LaSc3S6 (P21/m), temperature: 600 K; r²SCAN; lattice thermal conductivity: 1.7 W/(m K); isotopically pure lattice thermal conductivity: 1.7 W/(m K); lattice thermal conductivity in 100 nm grains: 1.4 W/(m K); lattice thermal diffusivity: 0.87 mm²/s; isochoric heat capacity: 1.91 MJ/(m³ K); heat capacity weighted anharmonic linewidth percent of frequency: 3.6
TiSn3O8 (Immm), at 600 K; r²SCAN; lattice thermal conductivity (a): 12 W/(m K); lattice thermal conductivity (b): 9.1 W/(m K); lattice thermal conductivity (c): 8.0 W/(m K)
orthorhombic perovskite calcium iridate, temperature: 600 K; r²SCAN; lattice thermal conductivity (a): 4.4 W/(m K); lattice thermal conductivity (b): 4.1 W/(m K); lattice thermal conductivity (c): 3.5 W/(m K)
Sr6YFe(BO3)6 (R-3), at 300 K; r2SCAN+U; lattice thermal conductivity: 1.9 W/(m K); isotopically pure lattice thermal conductivity: 1.9 W/(m K); lattice thermal conductivity in 100 nm grains: 1.6 W/(m K); lattice thermal diffusivity: 0.84 mm²/s; isochoric heat capacity: 2.29 MJ/(m³ K); heat capacity weighted anharmonic linewidth percent of frequency: 2.8
Sr3ZnPdO6 (R-3c), at 300 K; r²SCAN; lattice thermal conductivity (a): 2.1 W/(m K); lattice thermal conductivity (b): 2.1 W/(m K); lattice thermal conductivity (c): 3.3 W/(m K)
PdGeSeS2 (C2/m), temperature: 600 K; r2SCAN+rVV10; lattice thermal conductivity (a): 0.83 W/(m K); lattice thermal conductivity (b): 15 W/(m K); lattice thermal conductivity (c): 0.76 W/(m K)
Ag2NiPdO4 (P2/m), temperature: 600 K; r2SCAN+U; lattice thermal conductivity (a): 6.7 W/(m K); lattice thermal conductivity (b): 11 W/(m K); lattice thermal conductivity (c): 11 W/(m K)
chalcopyrite GaAs0.5P0.5, temperature: 600 K; r²SCAN; lattice thermal conductivity: 18 W/(m K); isotopically pure lattice thermal conductivity: 18 W/(m K); lattice thermal conductivity in 100 nm grains: 7.5 W/(m K); lattice thermal diffusivity: 9.6 mm²/s; isochoric heat capacity: 1.88 MJ/(m³ K); heat capacity weighted anharmonic linewidth percent of frequency: 1.3